At the PBE level, BaSrRuTiO6 (I-4m2) shows a lattice constant a of 5.638 Å, a lattice constant c of 7.962 Å, a density of 6.167 g/cm³ and a mean distance to the nearest neighbour of 2.150 Å.

At the r²SCAN level, ordered TiSi0.5Ge1.5 (C2) (+0.5% uniaxial deformation along [001]) shows a lattice constant a of 4.978 Å, a lattice constant b of 8.521 Å, a lattice constant c of 5.031 Å, a density of 6.138 g/cm³, a mean distance to the nearest neighbour of 2.607 Å and a shortest distance from Ge to its first shell of neighbours of 2.606 Å.

At the PBE+U level, CsFe2O3 (C2/m) shows a lattice constant a of 10.51 Å, a lattice constant b of 6.231 Å, a lattice constant c of 7.746 Å and a β of the conventional cell of 116.6 °.

At the PBEsol level, Li2CuCl3 (P-3m1) (at 3 GPa) shows a lattice constant a of 3.516 Å, a lattice constant c of 8.461 Å, a density of 3.369 g/cm³, a mean distance to the nearest neighbour of 2.468 Å, a shortest distance from Cu to its first shell of neighbours of 2.465 Å and a longest distance from Cu to its first shell of neighbours of 2.465 Å.